α-cristobalite SiO$_{2}$(101) surface with 4.9 single silanol groups per nm², band of the C-C stretch of CH bonded to two C and Ir (mixed with the scissor of CH2 bonded to two C; bend of CH bonded to two C and Ir; one mode per cell) at the reacting site after the step O-H* + Ir(MeCp)(chd) → O-Ir(chd)* + MeCpH (chd = 1,3-cyclohexadiene), in-plane cell area of 1.6 nm²
functional: PBEsol
remark: the product may have lower forms
mean bond length ⟨r⟩ of the stretching bonds: 1.427 Å